Simulation summary

LAK on r2SCAN geometries predicts that a Ga atom (bonded to 4 O at 1.83 to 1.86 Å) in amorphous In-Ga-Zn oxide (In:Ga:Zn = 1:4:1) (defect-free, quenched sample 6) (remark: such values missed their lab check; a learned potential made the glass) has a C_Q(⁷¹Ga) of 6.1 MHz.